CsKSeF<sub>6</sub> (space group No. 149) by PET-MAD-S 1.6+D3(BJ) (machine-learned potential) → formation energy -2.4 eV/atom
In<sub>3</sub>AlAs<sub>2</sub>P<sub>2</sub> (space group No. 35) by PBEsol+D3(BJ) → formation energy -0.2 eV/atom
Sn2Bi2S5 (space group Cm) by r2SCAN meta-GGA → highest zone-centre vibration of the computed cell 253.5 cm⁻¹
YCrO<sub>3</sub> (space group No. 167), on the lattice of LaCrO3 by PET-OMat-S (machine-learned potential) → lowest optical phonon at the zone centre (negative if imaginary) -137.5 cm⁻¹
ZrTaTi<sub>2</sub>Ge<sub>2</sub> (space group No. 99) by DFT (PBEsol) → volume 17 Å³/atom
RbZnAs (space group P-6m2) by DFT (PBEsol) → formation energy -0.4 eV/atom
BaCaLa2Au (space group P4/mmm) by DFT (PBEsol) → density of states within about 0.2 eV of the Fermi level 1.411 states/eV per atom, shear modulus (Hill average) 14.05 GPa, Young's modulus (Hill average) 36.77 GPa, elastic constant C11 61.96 GPa, elastic constant C12 29.67 GPa, elastic constant C13 12.96 GPa
Li<sub>2</sub>BaSrAs<sub>2</sub> (space group No. 164) by WC → electron effective mass 0.43 m_e